With HSE06, we obtain for m-HfO2 (310) twin boundary (remark: from thin grains and few k-points, so it can be tenths of an eV off; the two grains' band edges are offset, which narrows the gap; a lower structure may exist) a computed band gap of 4.95 eV, a highest occupied level relative to the bulk valence band maximum of 0.59 eV and a lowest empty level relative to the bulk conduction band minimum of -0.08 eV.
Calculations on the Σ3 (55-7)/(-1-13)[1-10] asymmetric tilt grain boundary in diamond-cubic Ge with HSE06 (remark: from thin grains and few k-points, so it can be tenths of an eV off; the two grains' band edges are offset, which narrows the gap; a lower structure may exist; may depend on the cell's size) yield a computed band gap of 0.00 eV.
Calculations on cubic Si [Fd-3m] (in shear on (110) along [001], other stresses relaxed) with r²SCAN (remark: on a coarse k-mesh that may miss the band edges) yield a band gap (at r2SCAN's highest stress) of 0.00 eV.
With r²SCAN, we obtain for brittle cleavage on a (10-10) plane containing an interstitial hydrogen layer in hexagonal AlN (aluminum nitride) [P63mc] (wurtzite structure, 12.95 H per nm² or 2 per primitive cell of the plane, neutral cell, cut between atomic planes 1.79 Å apart, with Al and N outermost on both sides) (remark: the guests' form in the crystal is probably only metastable; on a k-mesh that may miss the band edges) a computed band gap (at a rigid opening of 0.25 Å) of 4.79 eV, a computed band gap (at a rigid opening of 0.45 Å) of 4.43 eV, a computed band gap (at a rigid opening of 0.65 Å) of 4.02 eV, a computed band gap (at a rigid opening of 0.9 Å) of 3.47 eV, a computed band gap (at a rigid opening of 1.4 Å) of 2.58 eV and a computed band gap (at a rigid opening of 2.2 Å) of 1.97 eV.
With HSE06, we obtain for the Σ5 (210)[001] symmetric tilt grain boundary in rock-salt MgO (remark: from thin grains and few k-points, so it can be tenths of an eV off) a computed band gap of 5.22 eV, a highest occupied level relative to the bulk valence band maximum of 0.02 eV and a lowest empty level relative to the bulk conduction band minimum of -1.29 eV.
Calculations on the rutile SnO2 (401)[010] symmetric tilt grain boundary with HSE06 (remark: from thin grains and few k-points, so it can be tenths of an eV off; the two grains' band edges are offset, which narrows the gap; a lower structure may exist) yield a computed band gap of 2.15 eV, a highest occupied level relative to the bulk valence band maximum of 0.47 eV and a lowest empty level relative to the bulk conduction band minimum of -0.02 eV.
With r²SCAN, we obtain for hexagonal GaN (gallium nitride) [P63mc] (wurtzite structure, in biaxial tension in (10-10), equal strains in the plane, free along its normal) (remark: on a k-mesh that may miss the band edges; past the first instability in r2SCAN) a computed band gap (at 14% biaxial strain) of 0.16 eV, a computed band gap (at 16% biaxial strain) of 0.00 eV, a computed band gap (at 18% biaxial strain) of 0.12 eV and a computed band gap (at 20% biaxial strain) of 0.28 eV.
Calculations on the Σ9 (771)/(-5-57)[1-10] asymmetric tilt grain boundary in diamond-cubic C with HSE06 (remark: from thin grains and few k-points, so it can be tenths of an eV off; the two grains' band edges are offset, which narrows the gap; a lower structure may exist) yield a computed band gap of 3.23 eV, a highest occupied level relative to the bulk valence band maximum of -0.28 eV and a lowest empty level relative to the bulk conduction band minimum of -2.21 eV.